Computed values

crystal & space group & system & method & maximum distance from Po to its first-shell neighbors [Å] \\
\hline
monoclinic Sn6S2PoTe3 & #12 & +0.75% strain applied along the [010] axis & r²SCAN & 3.203 \\